Simulation summary

| compound | symmetry | case | theory | remark | result |
|---|---|---|---|---|---|
| water attack facilitated by H$_3$PO$_4$(aq) on the SiN_x model cluster Si(NH$_2$)$_3$-N(SiH$_3$)$_2$ with rupture of the Si–N bond | - | 3 further explicit waters, etchant at 1 mol/L, associative path | r2SCAN-D4/SMD//B3LYP-D4 | this method missed its lab check | Gibbs energy of the fourth transition state relative to the separated reactants (Si-O forms and H transfer, 25 °C) -17.2 kJ/mol; free energy ΔG of the fourth reaction intermediate referenced to infinitely separated reactants (adduct, 25 °C) -87.6 kJ mol⁻¹; ΔG(TS5) vs. separated reactants (H transfer, 25 °C) -54.9 kJ mol⁻¹; Gibbs energy change from the separated reactants to the fifth intermediate (adduct) at 25 °C -54.7 kJ mol⁻¹; Gibbs energy ΔG of transition state 6 (silicon–nitrogen bond cleavage) at 25 °C referenced to the reactants at infinite separation -27.2 kJ mol⁻¹; product-complex free energy at 25 °C, referenced to the free reactants -100.8 kJ mol⁻¹ |
| freestanding 6-cation-layer (001) slab cleaved from bulk C2/m β-Ga$_2$O$_3$ | - | indexed on a 12.2 × 3.0 × 5.8 Å cell, 2×1 cell, with 5 H2O taken up on each face per 37 Å² cell | one-shot HSE06 on r2SCAN+rVV10 orbitals and geometries | not checked against measurements; some molecules are loosely bound and turn easily; sensitive to the arrangement of H; the k-mesh can miss a band edge | IP (average of both sides) 9.10 eV; E$_{ea}$ averaged over the two sides 4.67 eV; calculated bandgap energy (counting any surface states) 4.4 eV |
| gaseous Ir(PF3)⁻ | - | singlet, anion of: (trifluorophosphine)iridium | ωB97X-D3(BJ) | a ground state's spin is unsure | r(Ir-P) 1.994 angstrom |
| amorphous SiO$_2$ with 4.1 OH/nm² | - | reaction O-H* + HfCp(OMe)3 → O-Hf(C5H5)(OMe)2* + MeOH (HfCp(OMe)3 = (cyclopentadienyl)trimethoxohafnium) at a full inhibitor layer of (dimethylamino)trimethylsilane (bound by SiMe3(NMe2) + H* → SiC3H9* + C2H7N; 2.8 per nm²), 1.45 nm² cell, gas at 10 Pa | transition-state theory on r2SCAN+rVV10 | not checked against measurements; one patch of a glass that a learned potential made; the slab has a lower form; with estimated vibrations | log10 of the net turnover frequency in s⁻¹ at 150 °C, neglecting competing reactions -14.5; log10 of the net turnover frequency in s⁻¹ at 250 °C, neglecting competing reactions -13.1; log10 of the net turnover frequency in s⁻¹ at 350 °C, neglecting competing reactions -12.2 |
| NH$_2$/NH$_3$-terminated AlN(0001), with NH$_2$ on 3/4 and NH$_3$ on 1/4 of the topmost Al atoms | - | acetic acid adsorbed, 1.00 nm² cell | transition-state theory on optB88-vdW//r2SCAN+rVV10 | not checked against measurements; the polar slab has an unscreened field | molecular desorption activation energy from the local Arrhenius slope at 250 °C 0.55 eV; log10 of the rate coefficient for molecular desorption in s⁻¹ at 150 °C 10.1; log10 of the rate coefficient for molecular desorption in s⁻¹ at 250 °C 11.3; log10 of the rate coefficient for molecular desorption in s⁻¹ at 350 °C 12.2; log10 of the rate coefficient for molecular desorption in s⁻¹ at 450 °C 12.8 |
| freestanding Hf$_{0.5}$Zr$_{0.5}$O$_2$ membrane with (011) faces and 10 cation layers, derived from the monoclinic P21/c polymorph | - | Hf and Zr in alternate planes, bare | one-shot HSE06 on r2SCAN+rVV10 orbitals and geometries | not checked against measurements; the k-mesh can miss a band edge | IP (average of both sides) 7.04 eV; E$_{ea}$ averaged over the two sides 1.65 eV; calculated bandgap energy (counting any surface states) 5.4 eV |
| hydroxylated m-HfO$_2$($\bar{1}$11) slab with 2.3 singly coordinated and 2.3 bridge-bonded OH groups per nm² of surface | - | N atom (in C9H24HfN3; bonded to 2 C and Hf) of the adsorbed product of the step O-H* + Hf(NEtMe)4 → O-Hf(NEtMe)3* + HNEtMe, coverage 0.76 per nm² | r2SCAN ΔSCF on r2SCAN+rVV10 geometries | not checked against measurements; the product may have lower forms | ΔBE(N 1s) relative to N bonded to 2 C and 1 Hf in Hf(NEtMe)4(g) -0.22 eV; N 1s initial-state shift vs. N bonded to 2 C and Hf in TEMAHf vapor 0.58 eV; final-state contribution to the N 1s core-level shift relative to N bonded to 2 C and Hf in gas-phase Hf(NEtMe)4 -0.80 eV |
| bare Cu(111) surface | - | reaction [C5H4N]* + Hf(OtBu)4 → OtBu* + [C5H4N]Hf(OtBu)3* (Hf(OtBu)4 = tetrakis(tert-butoxo)hafnium) at a full inhibitor layer of pyridine (bound by pyridine → C5H4N* + ½ H2; 4.7 per nm²), 1.48 nm² cell | r2SCAN+rVV10 | not checked against measurements; a surface atom is drawn up, over an unknown barrier; from a constrained structure, not a true saddle | transition-state energy relative to the separated reactants 3.84 eV; E$_a$ from the adsorbed state 4.72 eV |
| near-interface trivalent silicon (two N back bonds, one O back bond), Si$_4$O$_5$N$_2$ on Si(001) | - | 4.1 Å into the amorphous Si4O5N2 from interface 1, total charge 0, reaction: Si-H → bare Si + H on a nearby anion | r2SCAN | one path at one site in one model; an end point may not be fully relaxed; the path dips below its start; not checked against measurements | reaction energy 0.40 eV |
| gaseous Mo(O)HCl | - | name: chlorohydridooxomolybdenum | binary-encounter-Bethe (BEB) theory on Hartree-Fock orbitals with an ωB97M-V threshold | not checked against measurements; Hartree-Fock's electronic state may differ from DFT's | ⟨σ$_{ion}$ v⟩ for Maxwellian electrons at kT_e = 2 eV 1.5e-16 m³/s; ⟨σ$_{ion}$ v⟩ for Maxwellian electrons at kT_e = 3 eV 1.4e-15 m³/s; ⟨σ$_{ion}$ v⟩ for Maxwellian electrons at kT_e = 5 eV 1e-14 m³/s; ⟨σ$_{ion}$ v⟩ for Maxwellian electrons at kT_e = 10 eV 5.8e-14 m³/s |
| GaN(0001) with an overlayer of Al$_2$O$_3$ | - | O atom (bonded to 3 Al at 1.77 to 2.08 Å; 3.0 Å from the defect's centre; 3.4 Å into the amorphous Al2O3 from the interface at the Ga face (0001) of GaN) at an O vacancy (charge +2; 0.8 Å into the amorphous Al2O3 from the interface at the Ga face (0001) of GaN) in a stack | PBEsol ΔSCF on HSE06 geometries | atoms' shifts narrowly missed their lab check; one small model of the interface; the glass has partly ordered; includes a wider rearrangement of the stack | ΔBE(O 1s) vs. the interior mean of defect-free amorphous Al$_2$O$_3$ 0.09 eV; initial-state O 1s CLS vs. the mean line of the defect-free a-Al$_2$O$_3$ interior 0.55 eV; final-state shift ΔE$_{FS}$(O 1s) vs. the mean line inside a-Al$_2$O$_3$ without the defect -0.46 eV |
| Pt single atom on pristine InSe monolayer, free-standing | - | - | HSE06+rVV10 on r2SCAN+rVV10 geometries | not checked against measurements | energy barrier for passing through the monolayer from its lowest-energy site 1.99 eV |
| RhH(PF3)2 adsorbed on Rh(111) | - | - | RPBE//rev-vdW-DF2 | the same calculation in rev-vdW-DF2 missed its lab check; a bond is so stretched that an adsorbate may be little more than its pieces; a ligand is bound by another atom than usual | formation energy relative to Rh(s), HF(g), PH$_3$(g) and H$_2$(g) -3.40 eV |
| In substituted at the Ti position in non-crystalline Ti$_{42}$C$_{17}$N$_{41}$ | - | mean over sites | RPBE on r2SCAN geometries | not checked against measurements; a learned potential made the glass | E$_{sub}$ with μ_In and μ_Ti set to the bulk elements 4.98 eV |
| aqueous cleavage of the Si-C bond of Si(OH)3-CH=CH2 (a cluster model of a low-k film, as made or after a plasma) by F⁻ | - | 3 further explicit waters, etchant at 1 mol/L, associative path | PBE0-D3(BJ)/SMD//B3LYP-D4 | this method missed its lab check | G(reactant complex) − G(separated reactants) at 25 °C 13.9 kJ mol⁻¹; Gibbs free energy change at 25 °C from the separated reactants to transition state 1 (Si-F bond-forming step) 58.7 kJ mol⁻¹; free energy ΔG of the reaction intermediate referenced to infinitely separated reactants (adduct, 25 °C) 44.7 kJ mol⁻¹; second transition-state free energy at 25 °C for silicon–carbon bond cleavage with 2 hydrogen transfers, referenced to infinitely separated reactants 139.8 kJ mol⁻¹; product-complex free energy at 25 °C, referenced to the free reactants -60.1 kJ mol⁻¹ |
| an extra Na atom in organosilicate glass (SiCOH) with CH2 as a quarter of its bridges | - | charge +1, Fermi level at mid-gap, mean over cells' lowest sites | HSE06 on r2SCAN geometries | not checked against measurements; the glass is a bond-switching model | solution energy relative to a free Na atom -2.26 eV |
| CHCCHCHC(ads) → CCHCHC(ads) + CH(ads) on W(110) | - | - | harmonic transition-state theory on r2SCAN+rVV10//rev-vdW-DF2 | the same calculation in rev-vdW-DF2 missed its lab check on barriers | log₁₀ of the forward rate constant k$_f$ (s⁻¹) at 200 °C 4.1; log₁₀ of the forward rate constant k$_f$ (s⁻¹) at 300 °C 5.8; log₁₀ of the forward rate constant k$_f$ (s⁻¹) at 400 °C 6.9; base-10 logarithm of the per-site reverse rate constant in s⁻¹ at 300 °C and unit coverages 0.0 |
| the gas-phase ion-pair formation e⁻ + Hf(NH2)(NMe2)3 → Hf(NH2)(NMe2)2⁺ + NMe2⁻ + e⁻ | - | - | B2GP-PLYP-D3(BJ)//ωB97X-D3(BJ) | not checked against measurements | thermochemical reaction threshold ΔE(0 K) 9.06 eV |
| Si(110):H (1 H per top Si) | - | etch step Cl2(g) → Cl (on a further H) + Cl (on the site's own Si and its neighbour Si), with the surface's Si-Si (the named bond) and Si-H parted, which frees HCl (the first reaction of Cl2 near the Si-Si chain bond of (*Si)(*SiH)SiCl2; once the site has reacted with 1 HCl), 1.25 nm² cell | r2SCAN+rVV10 | not checked against measurements | adsorption energy E$_{ads}$ before reaction (negative = exothermic) -0.26 eV; energy of reaction (infinitely separated reactants to product) -0.74 eV |
| gas-phase ion-pair formation e⁻ + TaO(OMe)2 → Ta(OMe)2⁺ + O⁻ + e⁻ | - | - | ωB97M-V//ωB97X-D3(BJ) | not checked against measurements; a ground state's spin is unsure | thermochemical reaction threshold ΔE(0 K) 12.77 eV |
| amorphous oxide with a metal composition of In:Ga:Zn = 1:1:4 | - | O atom (bonded to 1 In, 1 Ga and 1 Zn; 3.83 Å from the defect) at interstitial H (charge -1; as a hydroxyl; nearest metals Zn at 2.5 Å, Zn at 2.6 Å, In at 2.7 Å, In at 2.8 Å and Zn at 2.9 Å) | HSE06 on r2SCAN geometries | such values missed their lab check; a learned potential made the glass; it may ionize in a larger cell; metals trap two of the electrons, and in HSE06 such forms are almost never as stable as charge +1 | electric quadrupole coupling constant C_Q of the O-17 nucleus -3.18 MHz |
| monoclinic zirconium dioxide | P2$_1$/c, #14 | carbon on the oxygen site adjacent to a hydrogen interstitial defect (C$_{\mathrm{O}}$–H$_{\mathrm{i}}$), charge 0, spin 1/2, on the O site with 3 Zr at a mean 2.09 Å, about C1 symmetry, nucleus: H with 1 C at 1.10 Å and 1 Zr at 2.25 Å, part of the defect, 1.1 Å from the atom with the most spin | r2SCAN on HSE06 geometries | this charge is never the stable one | ¹H Fermi contact coupling -39.7 MHz; axial component b of the ¹H hyperfine tensor (with A∥ = a + 2b) -16.3 MHz; spin-up minus spin-down electron count in the atom's Voronoi cell 0.060 electrons |
| rock salt-type GaN:Sb (8.33% of cations) | - | stress-free, one quasi-random Ga44Sb4N48 cell | r2SCAN+rVV10 | not checked against measurements | cell length a 4.293 angstrom |
| surface dissociation step AlCl2F* + * → AlClF* + Cl* on Al/Ni-terminated NiAl(110) | - | - | r2SCAN+rVV10//rev-vdW-DF2 | the same calculation in rev-vdW-DF2 missed its lab check | energy barrier for the surface reaction from the adsorbed initial state 0.39 eV; apparent activation energy relative to the gas-phase reactant -1.61 eV |